Formula, Symmetry, System, Theory, Result
RbY21Ni14Si14Cl14, R-3, -, r2SCAN+rVV10, density 4.10 g/cc; formation energy with respect to competing phases -42 meV per atom; crystal binding energy relative to isolated atoms 5.28 eV/atom; total density of states (TDOS) at E_F 0.26 per eV per atom
MgBe2Cl6, Fdd2, -, HSE06, theoretical energy band gap 7.35 eV
Fe7O9F3, "R3, no. 146", -, r2SCAN+U, atomic volume 10.6 Å³/atom
Al4CaSrTe8, "P422, no. 89", -, HSE06, theoretical energy band gap 2.07 eV
KUO3, Pm-3m, -, r2SCAN, magnetic moment 0.00 μ_B/atom
BiBa3BO3, "P63/mmc, no. 194", interstitial H atom (H_i), "r2SCAN, against HSE06's band edges", position of the defect's donor level below E_CBM 1.40 eV; acceptor level above the VBM 0.92 eV; deepest defect level measured from the nearest band edge 0.92 eV; defect formation energy of interstitial hydrogen in the +1 charge state for E_F at the top of the valence band 0.59 eV
NbMgO3, "P-1, no. 2", -, r2SCANh, theoretical energy band gap 1.55 eV
Sc7Cs3S12, "P31m, no. 157", -, r2SCAN+rVV10, atomic volume 23.4 Å³/atom
Al2SiSe, "I-42d, no. 122", (110) surface, r2SCAN, ionization potential (IP) 5.31 eV
ferrous pseudobrookite (Ti2FeO5), -, -, r2SCAN+U, "theoretical smallest direct band-gap energy E_g,dir 1.50 eV"
Pt8Cu4Pb, I4/mmm, -, r2SCAN, density 16.97 g/cc; crystal binding energy relative to isolated atoms 4.94 eV/atom; total density of states (TDOS) at E_F 1.036 per eV per atom
Al2SiO5, Pnnm, interstitial Cu, "the study of a defect (r2SCAN, against HSE06's band edges)", "defect formation energy at mid-gap under the most favorable growth conditions 2.34 eV; formation energy of interstitial Cu at mid-gap, referenced to elemental Cu 2.34 eV"
Al2ZnCa2GeSi2, "P3m1, no. 156", -, r2SCAN, density 3.19 g/cc; formation energy with respect to competing phases 22 meV per atom; crystal binding energy relative to isolated atoms 3.69 eV/atom; total density of states (TDOS) at E_F 0.13 per eV per atom
Ti5Fe2Ru8Sn2Si3, I4/mmm, (116) surface, r2SCAN+rVV10, WF 4.11 eV
Sn2P2S6, "Pc, no. 7", -, r2SCAN+rVV10, formation enthalpy -0.43 eV/atom
Ta2Co3Te10, "C2/m, no. 12", -, r2SCAN+rVV10, G 15 GPa; E 39 GPa